molybdenum zirconium tin selenide MoZrSnSe6 (#149) by r2SCAN+rVV10 => shear modulus (Hill average) 21.12 GPa, Young's modulus (Hill average) 53.05 GPa, elastic constant C11 96.17 GPa, elastic constant C12 32.43 GPa, elastic constant C13 17.92 GPa, elastic constant C33 37.56 GPa
In2Ga2STe5 (Cm) by PET-OMAD-S (machine-learned potential) => shear modulus (Hill average) 16.17 GPa, Young's modulus (Hill average) 39.61 GPa, Poisson's ratio (Hill average) 0.225, longitudinal speed of sound in a polycrystal 2.862 km/s, transverse speed of sound in a polycrystal 1.705 km/s, elastic Debye temperature 178.8 K
Hg6SSe2Te3 (#25) by Stillinger-Weber (force field) => shear modulus (Hill average) 15.98 GPa, Young's modulus (Hill average) 43.14 GPa, Poisson's ratio (Hill average) 0.350, longitudinal speed of sound in a polycrystal 2.918 km/s, transverse speed of sound in a polycrystal 1.402 km/s, elastic Debye temperature 150.6 K
ZrSiS4 (#141) by DFT (PBEsol) => shear modulus (Hill average) 42.29 GPa, Young's modulus (Hill average) 109.6 GPa, elastic constant C11 150.4 GPa, elastic constant C12 30.90 GPa, elastic constant C13 60.75 GPa
strontium zinc oxide Sr2ZnO3 (#164), cell parameters taken from Ca2ZnO3 by rigid-ion Morse (force field) => shear modulus (Hill average) 53.76 GPa, Young's modulus (Hill average) 147.8 GPa, elastic constant C11 226.5 GPa, elastic constant C12 164.3 GPa, elastic constant C13 179.3 GPa, elastic constant C33 285.9 GPa
Al3NbO7 (Pnma) by r2SCAN meta-GGA (remark: doubtful: the cell is unstable against strain in DFT) => shear modulus (Hill average) 22.74 GPa, Young's modulus (Hill average) 60.39 GPa, Poisson's ratio (Hill average) 0.328, longitudinal speed of sound in a polycrystal 5.115 km/s, transverse speed of sound in a polycrystal 2.587 km/s, elastic Debye temperature 370.1 K
NS2 (#204) by BEEF-vdW => shear modulus (Hill average) 3.06 GPa, Young's modulus (Hill average) 7.76 GPa, elastic constant C11 11.61 GPa, elastic constant C12 2.58 GPa, elastic constant C44 2.34 GPa
Ca2LaYIn4Si4 (#12) by MACE-MPA-0 (machine-learned potential) => shear modulus (Hill average) 28.66 GPa, Young's modulus (Hill average) 71.92 GPa, Poisson's ratio (Hill average) 0.255, longitudinal speed of sound in a polycrystal 4.233 km/s, transverse speed of sound in a polycrystal 2.429 km/s, elastic Debye temperature 274.5 K
Sn3Ge6Si5 (#160) by PET-MAD-S 1.6 (machine-learned potential) => shear modulus (Hill average) 35.30 GPa, Young's modulus (Hill average) 89.44 GPa, elastic constant C11 114.0 GPa, elastic constant C12 40.88 GPa, elastic constant C13 33.88 GPa, elastic constant C33 130.0 GPa
Na5H4F (#166) by PET-MAD-S 1.6 (machine-learned potential) => shear modulus (Hill average) 23.39 GPa, Young's modulus (Hill average) 53.23 GPa, elastic constant C11 56.17 GPa, elastic constant C12 8.46 GPa, elastic constant C13 8.72 GPa, elastic constant C33 56.23 GPa
ordered AlP0.4As0.2Sb0.4 (#44) by PET-OMAD-S (machine-learned potential) => shear modulus (Hill average) 31.90 GPa, Young's modulus (Hill average) 82.26 GPa, Poisson's ratio (Hill average) 0.289, Vickers hardness (empirical estimate) 4.817 GPa, longitudinal speed of sound in a polycrystal 5.506 km/s, transverse speed of sound in a polycrystal 2.999 km/s
lanthanum tin selenide La4SnSe3 (#139) by PET-OMat-S (machine-learned potential) => shear modulus (Hill average) 29.65 GPa, Young's modulus (Hill average) 76.42 GPa, elastic constant C11 143.7 GPa, elastic constant C12 17.29 GPa, elastic constant C13 17.79 GPa, elastic constant C33 149.7 GPa
ordered Ge0.9Si0.1 (#82) by GFN1-xTB (tight binding) => shear modulus (Hill average) 34.13 GPa, Young's modulus (Hill average) 87.78 GPa, elastic constant C11 109.0 GPa, elastic constant C12 45.63 GPa, elastic constant C13 50.35 GPa
ordered CdSe0.5Te0.5 (#115) by r2SCAN meta-GGA => shear modulus (Hill average) 14.52 GPa, Young's modulus (Hill average) 39.37 GPa, energy relative to the Pmn21 structure 4.27 meV/atom, Poisson's ratio (Hill average) 0.356, longitudinal speed of sound in a polycrystal 3.406 km/s
beryllium zinc lead arsenide BeZnPb2As4 (#1) by PET-MAD-S 1.6 (machine-learned potential) => shear modulus (Hill average) 31.20 GPa, Young's modulus (Hill average) 78.98 GPa, highest zone-centre vibration of the computed cell 517.0 cm⁻¹, energy relative to the I-42m order 17.26 meV/atom, Poisson's ratio (Hill average) 0.266, longitudinal speed of sound in a polycrystal 3.871 km/s
zirconium cobalt phosphide ZrCo6P4 (#187) by SevenNet-0 (machine-learned potential) => shear modulus (Hill average) 61.47 GPa, Young's modulus (Hill average) 166.8 GPa, elastic constant C11 273.2 GPa, elastic constant C12 151.1 GPa, elastic constant C13 161.0 GPa, elastic constant C33 257.4 GPa